the reaction Si3H8* + I* → SiH3SiH2SiH2* + HI* on Si-terminated ZrSi2(021) (axes c < a < b) | RPBE//rev-vdW-DF2 (remark: not checked against measurements; a pose with a barely broken bond is lower) | reaction energy (each species adsorbed separately): 0.51 eV
amorphous In-Ga-Zn oxide (In:Ga:Zn = 1:3:6), 12 O atoms (those within 4 Å of the defect) at an O vacancy (charge 0; the missing O was bonded to 4 Zn; nearest metals Zn at 1.6 Å, Zn at 1.7 Å, Zn at 1.8 Å, Zn at 1.9 Å and Zn at 2.7 Å) | DFT (r2SCAN) (remark: not checked against measurements; a learned potential made the glass) | mean initial-state O 1s binding-energy shift (relative to the same atoms without the defect): 0.04 eV
clean (111) surface of aluminum with adsorbed N,N-dimethyltrimethylsilylamine, 0.91 intact molecules per nm² | r2SCAN+rVV10 | shortest bond from adsorbate N to surface Al: 2.22 Å | largest change in Si-N bond length on adsorption: 0.098 Å | largest change in C-N bond length on adsorption: 0.039 Å | largest change in Si-C bond length on adsorption: -0.012 Å
reaction MnI(CO)2(g) + e⁻ → MnI(CO)(g) + CO⁺(g) + 2e⁻ | PBE0-D3(BJ)//ωB97X-D3(BJ) (remark: not checked against measurements) | thermochemical threshold energy at 0 K: 14.75 eV
gaseous Te(OH)(OEt), name: ethoxo(hydroxo)tellurium | ωB97X-D3(BJ) | zero-point energy: 2.306 eV
AlN (wurtzite), Sc content 8.33% of cation sites, (0001) film, equibiaxial strain -1%, one SQS realization, cell contents Al44Sc4N48 | r2SCAN+rVV10 (remark: this method missed its lab check) | optical permittivity perpendicular to c: 4.37 | optical permittivity along c: 4.59
Si substituting for Hf in a stack of monoclinic HfO2(010) sandwiched between W(110) electrodes with 5.6 extra O atoms/nm², 2.0 Å from the electrode's outer plane at interface 1, at a site bonded to 6 O, 9.4×10¹³ per cm² | hybrid DFT (HSE06) (remark: one site in one model; includes another atom's leaving its site; includes a wider rearrangement of the stack; a hybrid's energy for a metal is a doubtful reference; not checked against measurements) | formation energy at the electrode's Fermi level (against Si and hcp Hf): 2.97 eV
[Co(C4H4O4)(H2O)5](aq), octahedral, quartet, ligand bound by 1 carboxyl O; ligand, in any protonation state: succinate | ωB97M-V/SMD//B3LYP-D4 with no outer waters | intrinsic atomic orbital charge on Co: 1.42 e | intrinsic atomic orbital charge on the succinate ligand: -1.60 e | mean intrinsic atomic orbital charge per water ligand: 0.03 e | intrinsic atomic orbital charge on the most positive H: 0.433 e | spin population on Co: 2.80
amorphous InZnO_x (In/Zn = 1/2), O atom (bonded to 1 In and 2 Zn; to 2 In and 2 Zn without the defect; 1.59 Å from the defect) at interstitial H (charge -1; as a hydroxyl; nearest metals In at 2.6 Å, Zn at 2.7 Å, In at 2.8 Å, Zn at 2.8 Å and Zn at 2.9 Å) | DFT (r2SCAN) (remark: such values missed their lab check; a learned potential made the glass; metals trap two of the electrons, and in HSE06 such forms are almost never as stable as charge +1; includes a lasting rearrangement of the glass) | quadrupole coupling C_Q of ¹⁷O: -2.78 MHz | field-gradient asymmetry η: 0.81
gaseous FeOBr⁺, quintet, cation of: bromooxoiron | r2SCAN-D4//ωB97X-D3(BJ) | electronic energy of the septet relative to the quintet: 0.87 eV
Si4O5N2 in the amorphous state, reaction Si-O + NH3 → Si-NH2 + H-O of one molecule with one Si-O bond, at the TS geometry for scission of a representative 1.61 Å bond in a 131° Si–O–Si linkage, attacked Si attached to 3 O and 1 N, leaving-group O to 2 Si | r2SCAN+rVV10 (remark: a learned potential made the glass; the attacked bond doesn't fully break) | imaginary wavenumber with the rest of the glass held still: 247 cm-1 | distance from the attacked Si to the leaving O: 1.82 Å | distance from the attacked Si to the molecule's N: 1.76 Å | distance from the molecule's N to the transferred H: 1.57 Å | distance from the leaving O to the transferred H: 1.04 Å
amorphous In-Ga-Zn oxide (In:Ga:Zn = 5:1:6), O atom (bonded to 4 Zn; 3.60 Å from the defect) at interstitial H (charge -1; as a hydroxyl; nearest metals Zn at 2.3 Å, Zn at 2.3 Å, Zn at 2.5 Å, In at 2.6 Å and Ga at 2.7 Å) | DFT (r2SCAN) (remark: not checked against measurements; a learned potential made the glass; it may ionize in a larger cell; metals trap two of the electrons, and in HSE06 such forms are almost never as stable as charge +1; includes a lasting rearrangement of the glass; without the cell's charged background, about 0.2 eV higher per unit of positive charge; with the core hole its sign may differ) | initial-state O 1s binding-energy shift (relative to its element's mean in the defect-free film): -0.04 eV | initial-state O 1s binding-energy shift (relative to the same atom without the defect): -0.09 eV
GaN (wurtzite), Y content 16.7% of cation sites, σ = 0, single SQS configuration, Ga40Y8N48 | DFT (r2SCAN) (remark: the same calculation in HSE06 missed its lab check) | calculated band gap (counting any defect levels): 2.33 eV
amorphous In-Ga-Zn-O (In:Ga:Zn = 10:1:1), O atom (bonded to 4 In; to 3 In without the defect; 3.67 Å from the defect) at interstitial H (charge -1; as a hydroxyl; nearest metals In at 2.4 Å, In at 2.5 Å, In at 2.6 Å, In at 2.7 Å and In at 2.9 Å) | HSE06 on r2SCAN geometries (remark: such values missed their lab check; a learned potential made the glass; the structure isn't a minimum in HSE06; it may ionize in a larger cell; metals trap two of the electrons, and in HSE06 such forms are almost never as stable as charge +1; includes a lasting rearrangement of the glass) | quadrupole coupling C_Q of ¹⁷O: -2.25 MHz
NiSi (space group Pnma), MnP structure with b < a < c, under (001) biaxial tension, equal in-plane strains, zero out-of-plane normal stress | DFT (r2SCAN) (remark: not well converged with the k-mesh, so an early peak may not be real) | mean in-plane true stress (at 0.8% biaxial strain): 2.60 GPa | mean in-plane true stress (at 2% biaxial strain): 6.10 GPa | mean in-plane true stress (at 4% biaxial strain): 10.6 GPa | mean in-plane true stress (at 6% biaxial strain): 13.2 GPa | mean in-plane true stress (at 8% biaxial strain): 14.9 GPa | mean in-plane true stress (at 9% biaxial strain): 16.0 GPa
gas-phase ion-pair formation e⁻ + InMe2(NEt2) → InMe2⁻ + NEt2⁺ (rearranged) + e⁻ | B2GP-PLYP-D3(BJ)//ωB97X-D3(BJ) (remark: not checked against measurements) | thermochemical threshold energy at 0 K: 6.55 eV
corundum (Al2O3), W(i) center, charge +1, spin 1/2, about Ci symmetry, nucleus: Al with 6 O at 1.83 to 1.98 Å, 3.68 Å from the atom with the most spin, mean of 2 alike | hybrid DFT (HSE06) | net spin on the atom (in its Voronoi cell): 0.002 electrons | net s spin on the atom (in its PAW sphere): 0.001 electrons | net p spin on the atom (in its PAW sphere): 0.001 electrons
amorphous In-Ga-Zn-O (In:Ga:Zn = 3:1:2), O atom (neighbours Zn at 1.90 Å (which has 4 O), In at 2.03 Å (6 O), In at 2.05 Å (6 O)), quenched sample #4, defects: none, rearranged to lower energy, broadening: 1 eV, energy calibration: measured ZnO peak | r2SCAN with half a core hole (remark: not checked against measurements; a learned potential made the glass) | peak cross-section of the O K-edge absorption (1st of 2 peaks): 1.01 Mb | peak cross-section of the O K-edge absorption (2nd of 2 peaks): 1.06 Mb
CCHCHCHC/Pt(111) | optB88-vdW//rev-vdW-DF2 (remark: the same calculation in rev-vdW-DF2 missed its lab check) | formation energy (against CH4(g) and H2(g)): 5.03 eV
amorphous HfO2 surface bearing 6.7 OH groups per nm², reaction C2H5S* + H* → EtSH at a full inhibitor layer of ethanethiol (bound by EtSH + OH* → C2H5S* + H2O; 3.3 per nm²), supercell area of 1.19 nm² | transition-state theory on r2SCAN+rVV10 (remark: this method missed its lab check on layers' densities and losses; one patch of a glass that a learned potential made; the reference surface relaxed to a lower form) | log10 of the rate constant of desorption of the gaseous product in s⁻¹ (250 °C): 3.4
single Mo adatom on Ta(110) with Au in a quarter of its top layer | transition-state theory on PBEsol with r2SCAN+rVV10's prefactor (remark: not checked against measurements; the added element's arrangement is assumed; the prefactor is assumed, and may be tenfold off) | rate per path of exchange with a surface atom (25 °C): 5.8e-06 s⁻¹ | rate per path of exchange with a surface atom (100 °C): 0.024 s⁻¹ | rate per path of exchange with a surface atom (250 °C): 330 s⁻¹ | rate per path of exchange with a surface atom (400 °C): 64000 s⁻¹
pristine Cu(111), surface Cu atom (bonded to 9 Cu, and to Cl of the adsorbate; level with the adsorbate-free surface's top heavy atom; one of 4 alike) beside reacted POCl3 (split into Cl2OP (on Cu) and Cl (on Cu)), θ = 1.14 nm⁻² | r2SCAN on r2SCAN+rVV10 geometries (remark: other products may be lower) | Bader charge of Cu (ground state): 0.14 e | Bader charge of Cu (with the core hole, counting its charge): 0.64 e | range of the initial-state Cu 2p3/2 shifts over the like atoms (highest less lowest): 0.07 eV
gas-phase DI channel e⁻ + HfClBr → 2e⁻ + HfBr⁺ + Cl | r2SCAN-D4//ωB97X-D3(BJ) (remark: not checked against measurements) | thermochemical threshold energy at 0 K: 12.19 eV
amorphous In-Ga-Zn-O (In:Ga:Zn = 3:1:1), O atom (of a hydroxyl; neighbours In at 2.14 Å (which has 6 O), In at 2.34 Å (6 O), In at 2.43 Å (5 O); H at 0.969 Å; 0.97 Å from the defect) at interstitial H (charge +1; as a hydroxyl; nearest metals In at 2.5 Å, In at 2.8 Å, In at 2.9 Å, In at 3.1 Å and In at 3.1 Å) | LAK ΔSCF on r2SCAN geometries (remark: a learned potential made the glass; without the cell's charged background, about 0.2 eV higher per unit of positive charge) | core-level O 1s binding-energy shift (relative to its element's mean in the defect-free film): 2.05 eV
amorphous In-Ga-Zn-O (In:Ga:Zn = 3:2:1), O atom (bonded to 1 In and 2 Ga at 1.90 to 2.21 Å), quenched structure 2, no defects | LAK on r2SCAN geometries (remark: such values missed their lab check; a learned potential made the glass) | quadrupole coupling C_Q of ¹⁷O: 5.80 MHz
solid C12H28GeN2S3 (SMILES CN(C)CC(C)(C)[S][Ge]1([S-])[S]C(C)(C)C[N+]1(C)C), molecular crystal, space group P21/c, 4 formula units per primitive cell | PBE0-D4//rev-vdW-DF2 (remark: the same calculation in rev-vdW-DF2 missed its lab check on differences between like compounds) | static sublimation energy (no vibrations): 119.8 kJ/mol | sublimation enthalpy at 298 K (estimated as the static energy minus 2RT): 114.8 kJ/mol | D4 dispersion part of the static sublimation energy: 118.7 kJ/mol
one chlorine atom introduced into the amorphous MoN structure, in one cell, at the most stable site, with nearby atoms Mo 2.38, Mo 2.41, Mo 2.49, N 2.61, N 2.71 Å away | DFT (r2SCAN) (remark: a most stable site has a host atom moved to another place, and a lower one may have been missed; a learned potential made the glass) | vibrational frequency of Cl in the fixed host (lowest of three modes): 184 cm⁻¹ | vibrational frequency of Cl in the fixed host (middle of three modes): 269 cm⁻¹ | vibrational frequency of Cl in the fixed host (highest of three modes): 398 cm⁻¹
HF-mediated Si–O bond scission in the SiO2 model cluster Si(OSiH3)(OH)2-OSiH3 in water, 1 M etchant, 6 more waters treated explicitly, associative channel | LC-ωPBE-D3(BJ)/SMD//B3LYP-D4 (remark: this method missed its lab check) | Gibbs energy barrier at 25 °C (largest rise from the reactants or any minimum reached first): 65.1 kJ/mol | log10 of the Eyring rate per bond in s⁻¹ (25 °C, 1 mol/L of etchant): 1.4
isolated neutral Zn–Br atom pair, lowest potential curve found, separated-atom asymptote set to zero | scalar-relativistic r2SCAN (remark: not checked against measurements) | interaction energy (1.2 Å apart): 43.16 eV | interaction energy (1.3 Å apart): 27.18 eV | interaction energy (1.4 Å apart): 16.71 eV | interaction energy (1.5 Å apart): 9.807 eV | interaction energy (1.6 Å apart): 5.261 eV | interaction energy (1.8 Å apart): 0.402 eV
gaseous Fe(allyl), name: (allyl)iron | binary-encounter-Bethe (BEB) theory on Hartree-Fock orbitals with an ωB97M-V threshold (remark: not checked against measurements; Hartree-Fock's electronic state may differ from DFT's; a ground state's spin is unsure) | electron-impact ionization rate coefficient (Maxwellian electrons, kT = 2 eV): 1.5e-15 m³/s | electron-impact ionization rate coefficient (Maxwellian electrons, kT = 3 eV): 6.5e-15 m³/s | electron-impact ionization rate coefficient (Maxwellian electrons, kT = 5 eV): 2.6e-14 m³/s | electron-impact ionization rate coefficient (Maxwellian electrons, kT = 10 eV): 9.8e-14 m³/s
Ru (space group P63/mmc), Ca_Ru at the unstable stacking fault along the 1/3[-12-10] slip path on (10-10) | RPBE on r2SCAN geometries (remark: not checked against measurements) | segregation energy (on the site nearest the fault plane, negative if bound): -1.210 eV
amorphous In-Ga-Zn-O (In:Ga:Zn = 1:3:2), H atom (neighbours Ga at 1.55 Å (which has 3 O), Ga at 2.00 Å (4 O); nearest O at 2.24 and 2.72 Å) at an O vacancy holding one H (charge 0; as H on metal; the missing O was bonded to 3 Ga; nearest metals Ga at 1.9 Å, Ga at 1.9 Å, Ga at 2.5 Å, Ga at 3.3 Å and Ga at 3.3 Å) | DFT (r2SCAN) (remark: a learned potential made the glass; this form is never the stable one in HSE06) | net s spin on the atom (in its PAW sphere): 0.001 electrons